Simulation summary

Crystal  Symmetry  Case  Functional  Remark  Result
Al2Ti  Cmmm  interstitial O, with the a axis shorter than b  RPBE + defect scattering theory  not checked against measurements  residual resistivity in the dilute limit (averaged over directions) 18.8 μΩ cm per at.%
c-In2O3  -  Se_O, neutral  PBEsol (partly with r2SCAN force constants) + T-matrix  not checked against measurements  resonant phonon-scattering frequency 1.9 THz
an adlayer of NH on Mo(321)  -  1.11 nm² cell  r2SCAN+rVV10//rev-vdW-DF2  -  mean formation energy per adsorbate (12.6 per nm², against NH3(g) and H2(g)) -1.11 eV; mean formation energy per adsorbate (14.4 per nm², against NH3(g) and H2(g)) -1.04 eV; mean formation energy per adsorbate (16.2 per nm², against NH3(g) and H2(g)) -0.98 eV
amorphous InGaZnO4 of low density (4.75 g/cm³)  -  O atom (bonded to 1 In and 2 Zn; 3.28 Å from the defect) at interstitial H (charge +1; as a hydroxyl; nearest metals In at 2.6 Å, In at 2.6 Å, In at 3.0 Å, Ga at 3.0 Å and Zn at 3.3 Å)  HSE06 on r2SCAN geometries  such values missed their lab check; a learned potential made the glass  quadrupole coupling C_Q of ¹⁷O 4.91 MHz
gas-phase dissociation AgCl(CNMe)⁺ → AgCl + CNMe⁺  -  CNMe: methyl isocyanide  ωB97M-V//ωB97X-D3(BJ)  not checked against measurements  dissociation energy at 0 K 3.88 eV
clean ruthenium (0001) surface  -  reaction MoO2Cl2 → MoO2Cl2* (between the inhibitors) at a full inhibitor layer of trimethoxy(propyl)silane (bound by Si(nPr)(OMe)3 → SiC6H15O3* + ½ H2; 1.9 per nm²), 1.57 nm² cell  r2SCAN+rVV10  not checked against measurements; the adsorbed precursor is ionized, so this holds only at about one per cell; the inhibitors move aside, over an unknown barrier; the top may be a constrained point on the way into the layer  activation barrier (from the adsorbed state) 0.41 eV
α-quartz SiO2(0001) surface bearing 9.7 geminal silanols per nm², with 9.7 OH per nm² then replaced by Cl  -  1.44 nm² cell  r2SCAN+rVV10  a rebuilt layer, which a real surface needn't reach  mean Bader charge (added Cl bonded to 1 Si) -0.77 e; mean Cl-Si bond length (added Cl bonded to 1 Si) 2.013 Å
Co(0001) with a terrace Br density of 4.8 per nm²  -  etch step *CoBr + *Br → CoBr2(g) (the Co is an adatom, and takes Br from the terrace), 0.84 nm² cell  rev-vdW-DF2//r2SCAN+rVV10  not checked against measurements  activation barrier 0.04 eV
O-deficient, Mg-doped monoclinic ZrO2 (P21/c), 9.38% of cation sites holding Mg and 4.69% of O sites empty for charge neutrality  -  stress-free, one quasi-random Zr29Mg3O61 cell  HSE06 on r2SCAN+rVV10 geometries  not checked against measurements  computed band gap (counting any defect levels) 5.1 eV
bare Cu(111)  -  O atom (in MoO2; bonded to Mo, and to Cu of the surface) of the adsorbed product of the step MoO2Cl* → MoO2* + Cl* (earlier: MoO2Cl2 dissociates at its bond to Cl), coverage 1.14 per nm²  PBEsol ΔSCF on r2SCAN+rVV10 geometries  not checked against measurements; the product may have lower forms  core-level O 1s binding-energy shift (relative to O bonded to Mo in gaseous MoO2Cl2, after adding the adsorbate-free surface's work function) -3.83 eV
Ir(CH2CHCH2)2 adsorbed on Ir(111) already carrying 3.7 CH3C adsorbates per square nanometre  -  1.61 nm² cell  optB88-vdW//rev-vdW-DF2  the same calculation in rev-vdW-DF2 missed its lab check on clean surfaces  formation energy (against Ir(s), CH4(g) and H2(g)) 5.25 eV
gas-phase reaction InHCl2 → InHCl + Cl  -  -  ωB97M-V//PBE0-D3(BJ)  not checked against measurements  bond dissociation enthalpy at 298 K 387.7 kJ/mol; Gibbs energy of reaction at 298 K and 1 bar 348 kJ/mol; Gibbs energy of reaction at 500 K and 1 bar 320 kJ/mol; Gibbs energy of reaction at 700 K and 1 bar 293 kJ/mol
Si3Ge (P-4m2) with In on 0.694% of the Si sites (2.5×10²⁰ cm⁻³)  -  ordered alloy, periodic array of neutral dopants, site beside 2 Si and 2 Ge, at the undoped r2SCAN lattice, site symmetry mm2, no spin-orbit coupling  LAK on r2SCAN geometries  not checked against measurements; another form is close in energy, and other methods may prefer it  shift of the valence band edge on doping (aligned at the host's cores) 0.114 eV; spectral weight kept by the valence band edge 75 %; share of the valence band edge on In 5.9 %; shift of the conduction band edge on doping (aligned at the host's cores) 0.016 eV; spectral weight kept by the conduction band edge 99 %; share of the conduction band edge on In 0.4 %
Te-doped 3C-SiC (F-43m, 7.6×10²⁰ cm⁻³, 1.56% of C sites substituted)  -  periodic array of neutral dopants, at the undoped r2SCAN lattice, site symmetry -43m  r2SCAN meta-GGA  not checked against measurements  mean nearest-neighbor distance of Te 2.350 Å; displacement of Te from the lattice site 0.00 Å; mean nearest-neighbor distance of the replaced atom in the undoped host 1.887 Å
HfZrO4  No. 7  Pt_Hf, net spin 1 μB at charge -1 and 0 μB at charge -2, in a metastable form at charge -2  HISS  such values missed their lab check  vertical emission energy if radiative (electron capture at charge -1) 1.19 eV; vertical photoionization energy (electron release from charge -2) 4.26 eV
PdSi  Pnma  off-center C on Si's site  RPBE  not checked against measurements  formation energy relative to that of C's most stable site (extreme Pd-rich limit, where a native defect costs no energy) 0.22 eV; formation energy relative to that of C's most stable site (extreme Si-rich limit, where a native defect costs no energy) 2.92 eV; formation energy relative to that of C's most stable site (chemical potentials midway between their two extremes) 1.57 eV
the gas-phase dissociation MoSCl3⁺ → MoCl3 + S⁺  -  -  ωB97M-V//ωB97X-D3(BJ)  not checked against measurements  dissociation energy at 0 K 5.77 eV
adsorbed SiCl4 on the O-terminated TiN(111) surface, where O fully occupies the next N layer and every third O carries one H  -  coverage 1.08 per nm², intact  r2SCAN+rVV10  not checked against measurements; an idealized termination  adsorption energy (negative if bound) -0.52 eV
ZnO (space group P63mc) with 1.39% Sb occupancy of the Zn sites (5.9×10²⁰ Sb atoms per cm³)  -  periodic array of neutral dopants, at the undoped r2SCAN lattice, site symmetry 3m, no spin-orbit coupling  r2SCAN meta-GGA  not checked against measurements; another form is close in energy, and other methods may prefer it  band velocity relative to the undoped band's (corrected for the array's band folding, at the Fermi surface) 0.93; spectral weight kept by the unfolded band (at the Fermi surface) 85 %; share of the band on Sb (at the Fermi surface) 3.1 %; share of the band on the replaced atom before doping (at the Fermi surface) 0.6 %
Al-doped anatase TiO2 with 1 Al on the Ti sublattice and 1 Li at interstitial sites per 8 f.u.  -  lowest arrangement found, stress-free, space group P222, the ideal anatase cell's axes a ≤ b  DFT (PBEsol)  not checked against measurements  lattice constant a 3.785 Å; lattice constant b 3.785 Å; lattice constant c 9.421 Å; volume per formula unit 33.75 Å³; largest deviation of a cell angle from 90° 0.2 degrees
amorphous In-Ga-Zn-O (In:Ga:Zn = 4:2:3)  -  O atom (bonded to 2 In and 2 Zn; 3.97 Å from the defect) at interstitial H (charge +1; as a hydroxyl; nearest metals Ga at 2.4 Å, In at 2.7 Å, Ga at 2.8 Å, In at 2.8 Å and In at 2.8 Å)  LAK on r2SCAN geometries  such values missed their lab check; a learned potential made the glass  quadrupole coupling C_Q of ¹⁷O 2.50 MHz
amorphous In-Ga-Zn-O (In:Ga:Zn = 2:1:3)  -  O atom (bonded to 3 In; to 4 In without the defect; 2.39 Å from the defect) at an O vacancy (charge +2; the missing O was bonded to 2 In, 1 Ga and 1 Zn; nearest metals In at 2.4 Å, In at 2.5 Å, Zn at 2.6 Å, Ga at 2.8 Å and Zn at 2.9 Å)  LAK on r2SCAN geometries  such values missed their lab check; a learned potential made the glass  quadrupole coupling C_Q of ¹⁷O 4.61 MHz
gas-phase dissociation SnMeCl⁻ → SnMe⁻ + Cl  -  -  ωB97M-V//ωB97X-D3(BJ)  not checked against measurements  dissociation energy at 0 K 4.34 eV
elementary step Al(CH3)2ClF* + * → Al(CH3)ClF* + CH3* on Al-terminated Al3Ta(110)  -  -  rev-vdW-DF2  -  Al-C distance in the transition state (breaking bond) 2.26 Å; magnitude of the transition state's imaginary frequency (rigid slab) 44 cm-1; net Bader charge on the adsorbate in the transition state -1.09 e; zero-point correction to the forward barrier 0.00 eV